Computed values

## aluminum substituted on the hafnium site at the 180° domain wall on (010) in ferroelectric Pca2_1 Hf0.5Zr0.5O2, wall propagation by O passage through the cation plane, tetragonal mode flipped with zero polar-layer shift (local Pbca stacking), (001)-layered cations, defect charge -1, located at (0, 0, 0) of the nonpolar prototype cell, areal defect density 1/(53 Å²)
PBEsol on r²SCAN+rVV10 geometries results
remark: not checked against measurements; uncorrected for its images' field, which can attract the wall
domain-wall step barrier through the defect, easier direction: 0.588 eV
energy barrier for the domain wall to step through the defect in the harder direction: 0.780 eV
overall energy barrier for the domain wall to pass the defect, easier direction: 0.931 eV
highest overall energy barrier for domain-wall motion past the defect in the harder direction: 0.943 eV

## scandium replacing gallium paired with oxygen replacing nitrogen at the 180-degree domain wall on (10-10) in wurtzite GaN, inversion boundary IDB* with zigzag structure, defect charge state +1, located at (0.333, 0.667, 0) and (0.333, 0.667, -0.5) of the paraelectric parent cell, periodic wall area 99 Å² per defect, wall moved without bending
HSE06 on r²SCAN+rVV10 geometries results
remark: not checked against measurements; uncorrected for its images' field, which can attract the wall
domain-wall step barrier through the defect, easier direction: 3.307 eV
energy barrier for the domain wall to step through the defect in the harder direction: 3.383 eV
overall energy barrier for the domain wall to pass the defect, easier direction: 3.473 eV
highest overall energy barrier for domain-wall motion past the defect in the harder direction: 3.723 eV

## bismuth substituted on the hafnium site at the 180° domain wall on (010) in ferroelectric Pca2_1 Hf0.5Zr0.5O2, wall propagation by O passage through the cation plane, tetragonal mode flipped with zero polar-layer shift (local Pbca stacking), (001)-layered cations, defect charge -1, located at (0, 0, 0) of the nonpolar prototype cell, areal defect density 1/(53 Å²)
r²SCAN+rVV10 results
remark: not checked against measurements; uncorrected for its images' field, which can attract the wall
domain-wall step barrier through the defect, easier direction: 0.788 eV
energy barrier for the domain wall to step through the defect in the harder direction: 0.864 eV
overall energy barrier for the domain wall to pass the defect, easier direction: 0.825 eV
highest overall energy barrier for domain-wall motion past the defect in the harder direction: 0.895 eV

## lanthanum substituted on the hafnium site at the 180° domain wall on (010) in ferroelectric Pca2_1 HfO2, tetragonal mode in phase across the wall, in-register polar layers, -1 charge state, defect position (0, 0, 0) in nonpolar parent cell units, one defect every 53 Å² of wall, non-crossing wall motion (O within its cation tetrahedron)
HSE06 on r²SCAN+rVV10 geometries results
remark: not checked against measurements; uncorrected for its images' field, which can attract the wall
domain-wall step barrier through the defect, easier direction: 0.046 eV
energy barrier for the domain wall to step through the defect in the harder direction: 0.390 eV
overall energy barrier for the domain wall to pass the defect, easier direction: 0.472 eV
highest overall energy barrier for domain-wall motion past the defect in the harder direction: 0.587 eV

## substitutional Sc on the Hf site with a paired O vacancy at the 180° domain boundary on the (010) plane in polar Pca2₁ Hf0.5Zr0.5O2, cations ordered in alternating (001) layers, Pbca-type wall reversing the tetragonal pattern but keeping polar-layer registry, q = +1 complex involving a 3-coordinate O site, at (0, 0, 0) and (0.25, -0.25, 0.25) in the paraelectric parent cell, one per 53 Å² of wall, switching path with O going through the cation plane
LDA on r²SCAN+rVV10 geometries results
remark: not checked against measurements; uncorrected for its images' field, which can attract the wall
domain-wall step barrier through the defect, easier direction: 0.885 eV
energy barrier for the domain wall to step through the defect in the harder direction: 0.970 eV
overall energy barrier for the domain wall to pass the defect, easier direction: 0.966 eV
highest overall energy barrier for domain-wall motion past the defect in the harder direction: 0.970 eV

## V_O at the 180° (100) DW in polar o-phase HfO2 (Pca2_1), unflipped tetragonal distortion, zero polar-layer shift across the wall, q = 0, defect at x = 0.25, y = 0.75, z = 0.25 of the nonpolar parent cell, 3-fold O site, areal density 1/(51 Å²) on the wall, wall migration with oxygen remaining in the same tetrahedral hole
r²SCAN on r²SCAN+rVV10 geometries results
remark: not checked against measurements; the fixed cell favours places midway through a step; depends on the cell's width
domain-wall step barrier through the defect, easier direction: 0.104 eV
energy barrier for the domain wall to step through the defect in the harder direction: 0.106 eV
overall energy barrier for the domain wall to pass the defect, easier direction: 0.430 eV
highest overall energy barrier for domain-wall motion past the defect in the harder direction: 0.448 eV

## zirconium substituted on the hafnium site at the 180° domain wall on (010) in ferroelectric Pca2_1 Hf0.5Zr0.5O2, with the tetragonal pattern reversed and the polar layers in register, which is locally Pbca, cations ordered in planes that alternate along c, at +1% biaxial strain across the polar axis, charge 0, defect at (0, 0, 0) of the non-polar parent's cell, one defect per 53 Å² of wall, wall moving with oxygen crossing the cation plane
PBEsol on r²SCAN+rVV10 geometries results
remark: not checked against measurements
domain-wall step barrier through the defect, easier direction: 0.760 eV
energy barrier for the domain wall to step through the defect in the harder direction: 0.765 eV
overall energy barrier for the domain wall to pass the defect, easier direction: 0.766 eV
highest overall energy barrier for domain-wall motion past the defect in the harder direction: 0.768 eV
domain-wall propagation barrier in the absence of the defect, at equal wall area: 0.762 eV

## substitutional Yb on the Li site at the 180° (11-20) domain wall of LiNbO3 (R3c), on the Y wall with the defect in charge state +2 at (0.25, 0.25, 0.25) of the paraelectric parent's rhombohedral cell, one defect every 82 Å² of wall
r²SCAN on r²SCAN+rVV10 geometries results
remark: not checked against measurements; uncorrected for its images' field, which can attract the wall
domain-wall step barrier through the defect, easier direction: 0.212 eV
energy barrier for the domain wall to step through the defect in the harder direction: 0.213 eV
overall energy barrier for the domain wall to pass the defect, easier direction: 0.300 eV
highest overall energy barrier for domain-wall motion past the defect in the harder direction: 0.321 eV

## Mg substituting for Al at the 180° domain wall on (11-20) in wurtzite AlN, armchair inversion domain boundary, supercell charge -1, wall cross-section 107 Å² per defect, wall advancing without bending
PBEsol on r²SCAN+rVV10 geometries results
remark: not checked against measurements; uncorrected for its images' field, which can attract the wall
domain-wall step barrier through the defect, easier direction: 1.777 eV
energy barrier for the domain wall to step through the defect in the harder direction: 1.777 eV
overall energy barrier for the domain wall to pass the defect, easier direction: 1.913 eV
highest overall energy barrier for domain-wall motion past the defect in the harder direction: 1.913 eV

## substitutional Mg on the Li site at the 180° (11-20) domain wall of LiNbO3 (R3c), on the Y wall with the defect in charge state +1 at (0.25, 0.25, 0.25) of the paraelectric parent's rhombohedral cell, one defect every 82 Å² of wall
PBEsol on r²SCAN+rVV10 geometries results
remark: not checked against measurements; uncorrected for its images' field, which can attract the wall
domain-wall step barrier through the defect, easier direction: 0.404 eV
energy barrier for the domain wall to step through the defect in the harder direction: 0.444 eV
overall energy barrier for the domain wall to pass the defect, easier direction: 0.499 eV
highest overall energy barrier for domain-wall motion past the defect in the harder direction: 0.502 eV

## V_Pb at a (110) 180° domain wall in tetragonal PbTiO3, under SrTiO3 epitaxial constraint on a and b, charge state -2, defect at (0, 0, 0) in paraelectric-cell coordinates, wall area per defect 91 Å²
r²SCAN+rVV10 results
remark: not checked against measurements; uncorrected for its images' field, which can attract the wall
domain-wall step barrier through the defect, easier direction: 0.260 eV
energy barrier for the domain wall to step through the defect in the harder direction: 0.261 eV
overall energy barrier for the domain wall to pass the defect, easier direction: 0.448 eV
highest overall energy barrier for domain-wall motion past the defect in the harder direction: 0.448 eV

## Sr in place of Hf at the 180° domain wall on (010) in polar orthorhombic (Pca21) HfO2, with the tetragonal pattern reversed and the polar layers in register, which is locally Pbca, charge -2, defect at (0, 0, 0) of the non-polar parent's cell, one defect per 106 Å² of wall, wall moving with oxygen crossing the cation plane
PBEsol on r²SCAN+rVV10 geometries results
remark: not checked against measurements; uncorrected for its images' field, which can attract the wall
domain-wall step barrier through the defect, easier direction: 1.498 eV
energy barrier for the domain wall to step through the defect in the harder direction: 1.600 eV
overall energy barrier for the domain wall to pass the defect, easier direction: 1.613 eV
highest overall energy barrier for domain-wall motion past the defect in the harder direction: 1.712 eV

## scandium substituted on the hafnium site at the 180° domain wall on (010) in ferroelectric Pca2_1 HfO2, tetragonal mode in phase across the wall, in-register polar layers, -1 charge state, defect position (0, 0, 0) in nonpolar parent cell units, one defect every 53 Å² of wall, non-crossing wall motion (O within its cation tetrahedron)
HSE06 on r²SCAN+rVV10 geometries results
remark: not checked against measurements; uncorrected for its images' field, which can attract the wall
domain-wall step barrier through the defect, easier direction: 0.185 eV
energy barrier for the domain wall to step through the defect in the harder direction: 0.281 eV
overall energy barrier for the domain wall to pass the defect, easier direction: 0.399 eV
highest overall energy barrier for domain-wall motion past the defect in the harder direction: 0.400 eV

## Fe in place of Al at the 180° domain wall on (11-20) in wurtzite AlN, the armchair inversion boundary, charge 0, one defect per 107 Å² of wall, wall moving held flat
HSE06 on r²SCAN+rVV10 geometries results
remark: not checked against measurements
domain-wall step barrier through the defect, easier direction: 1.945 eV
energy barrier for the domain wall to step through the defect in the harder direction: 1.945 eV
overall energy barrier for the domain wall to pass the defect, easier direction: 2.090 eV
highest overall energy barrier for domain-wall motion past the defect in the harder direction: 2.090 eV
domain-wall propagation barrier in the absence of the defect, at equal wall area: 2.017 eV

## boron substituted on the hafnium site at the 180° domain wall on (010) in ferroelectric Pca2_1 Hf0.5Zr0.5O2, wall propagation by O passage through the cation plane, tetragonal mode flipped with zero polar-layer shift (local Pbca stacking), (001)-layered cations, defect charge -1, located at (0, 0, 0) of the nonpolar prototype cell, areal defect density 1/(53 Å²)
HSE06 on r²SCAN+rVV10 geometries results
remark: not checked against measurements; an upper bound; uncorrected for its images' field, which can attract the wall
domain-wall step barrier through the defect, easier direction: 2.053 eV
energy barrier for the domain wall to step through the defect in the harder direction: 2.060 eV
overall energy barrier for the domain wall to pass the defect, easier direction: 2.081 eV
highest overall energy barrier for domain-wall motion past the defect in the harder direction: 2.081 eV

## Sc substituting for Al at the 180° domain wall on (10-10) in wurtzite AlN, zigzag IDB* held planar during migration, +4% biaxial strain normal to the polar axis, one defect in charge state 0 per 94 Å² of boundary
PBEsol on r²SCAN+rVV10 geometries results
remark: not checked against measurements
domain-wall step barrier through the defect, easier direction: 1.623 eV
energy barrier for the domain wall to step through the defect in the harder direction: 1.791 eV
overall energy barrier for the domain wall to pass the defect, easier direction: 1.926 eV
highest overall energy barrier for domain-wall motion past the defect in the harder direction: 1.932 eV
domain-wall propagation barrier in the absence of the defect, at equal wall area: 1.765 eV

## tetragonal PbTiO3 with Zr replacing Ti at the 180° domain wall on (100), a and b constrained to SrTiO3 substrate values, total defect charge q = 0, defect at x, y, z = (0.5, 0.5, 0.5) in the non-polar parent phase cell, one per 65 Å² of wall area, no bowing or kinks during wall motion
r²SCAN on r²SCAN+rVV10 geometries results
remark: not checked against measurements
domain-wall step barrier through the defect, easier direction: 0.234 eV
energy barrier for the domain wall to step through the defect in the harder direction: 0.234 eV
overall energy barrier for the domain wall to pass the defect, easier direction: 0.408 eV
highest overall energy barrier for domain-wall motion past the defect in the harder direction: 0.409 eV
domain-wall propagation barrier in the absence of the defect, at equal wall area: 0.331 eV

## Y substituting for Al at the 180° domain wall on (21-30) in wurtzite AlN, IDB* with kinks every 2½ cells, wall stepping by motion of these kinks, +2% biaxial strain perpendicular to the polar axis, charge state 0, one defect per 82 Å² of wall area
LDA on r²SCAN+rVV10 geometries results
remark: not checked against measurements
domain-wall step barrier through the defect, easier direction: 0.578 eV
energy barrier for the domain wall to step through the defect in the harder direction: 0.600 eV
overall energy barrier for the domain wall to pass the defect, easier direction: 0.943 eV
highest overall energy barrier for domain-wall motion past the defect in the harder direction: 1.009 eV
domain-wall propagation barrier in the absence of the defect, at equal wall area: 0.779 eV

## proton bound to O at the 180° domain wall on (100) in tetragonal BaTiO3, a and b constrained to SrTiO3 substrate values, total defect charge q = +1, defect at x, y, z = (0.5, 0.5, 0) in the non-polar parent phase cell, one per 65 Å² of wall area, no bowing or kinks during wall motion
HSE06 on r²SCAN+rVV10 geometries results
remark: not checked against measurements; uncorrected for its images' field, which can attract the wall; may not be converged with the cell's length
domain-wall step barrier through the defect, easier direction: 0.163 eV
energy barrier for the domain wall to step through the defect in the harder direction: 0.171 eV
overall energy barrier for the domain wall to pass the defect, easier direction: 0.445 eV
highest overall energy barrier for domain-wall motion past the defect in the harder direction: 0.445 eV

## aluminum substituted on the hafnium site at the 180° domain wall on (010) in ferroelectric Pca2_1 HfO2, with the tetragonal pattern reversed and the polar layers in register, which is locally Pbca, at +1% biaxial strain across the polar axis, charge -1, defect at (0, 0, 0) of the non-polar parent's cell, one defect per 53 Å² of wall, wall moving with oxygen crossing the cation plane
HSE06 on r²SCAN+rVV10 geometries results
remark: not checked against measurements; uncorrected for its images' field, which can attract the wall
domain-wall step barrier through the defect, easier direction: 0.677 eV
energy barrier for the domain wall to step through the defect in the harder direction: 0.981 eV
overall energy barrier for the domain wall to pass the defect, easier direction: 1.330 eV
highest overall energy barrier for domain-wall motion past the defect in the harder direction: 1.331 eV

## C substituting for N at the 180° domain wall on (10-10) in wurtzite AlN, zigzag IDB* held planar during migration, -2% biaxial strain normal to the polar axis, one defect in charge state -1 per 92 Å² of boundary
HSE06 on r²SCAN+rVV10 geometries results
remark: not checked against measurements; uncorrected for its images' field, which can attract the wall
domain-wall step barrier through the defect, easier direction: 3.533 eV
energy barrier for the domain wall to step through the defect in the harder direction: 3.703 eV
overall energy barrier for the domain wall to pass the defect, easier direction: 3.842 eV
highest overall energy barrier for domain-wall motion past the defect in the harder direction: 3.859 eV

## nitrogen substituted on the oxygen site at the 180° domain wall on (100) in ferroelectric Pca2_1 Hf0.5Zr0.5O2, X_2^- mode keeps its sign across the DW, polar layers unshifted, [001] layered cation ordering, q = -1, O_3c site at (0.25, 0.75, 0.25) in the nonpolar reference cell, 1 defect/51 Å² of DW, DW motion by O shifts inside the cation tetrahedra
LDA on r²SCAN+rVV10 geometries results
remark: not checked against measurements; the fixed cell favours places midway through a step; depends on the cell's width; uncorrected for its images' field, which can attract the wall
domain-wall step barrier through the defect, easier direction: 0.225 eV
energy barrier for the domain wall to step through the defect in the harder direction: 0.358 eV
overall energy barrier for the domain wall to pass the defect, easier direction: 0.372 eV
highest overall energy barrier for domain-wall motion past the defect in the harder direction: 0.399 eV